Simulation summary

crystal; symmetry; case; method; remark; result
gas-phase I⁺ formation via e⁻ + LiI → Li + I⁺ + 2e⁻; -; -; B2GP-PLYP-D3(BJ)//ωB97X-D3(BJ); not checked against measurements; 0 K thermochemical threshold energy 13.72 eV
4H-SiC; P63mc; interstitial Ti, net spin 2 μB at charge +2 and 3 μB at charge +1; HSE06 + one-dimensional multiphonon theory; "other routes probably dominate; depends on where the coupling is taken; such values missed their lab check badly, and real capture can be far faster"; "direct NMP electron capture cross section, 300 K, charge state +2 7.5e-20 cm²; direct NMP electron capture cross section, 150 K, charge state +2 1e-19 cm²; direct NMP electron capture cross section, 450 K, charge state +2 9.5e-20 cm²; direct multiphonon electron capture coefficient at 300 K for the defect in charge state +2 1.5e-12 cm³/s; thermal activation energy of σn near 300 K, electron capture at q = +2 0.00 eV"
wurtzite ZnO with 8.33% Li on the cation sublattice compensated by V_O on 4.17% of O sites; -; stress-free, one quasi-random Zn44Li4O46 cell, single domain; r²SCAN; not checked against measurements; "C11 176 GPa; C12 105 GPa; C13 93 GPa; C33 186 GPa; C44 33 GPa"
HCl-dosed m-ZrO2(-111), initially clean, at an uptake of 3.0 HCl nm⁻²; -; 1.33 nm² cell; r²SCAN+rVV10; from a provisional projection; "⟨ICOHP⟩ of intact O–Zr back bonds, before modification, surface O sites taking up 1 added H -5.80 eV; mean ICOHP of the intact O–Zr back bonds after modification, for surface O bonded to 1 added H -3.56 eV"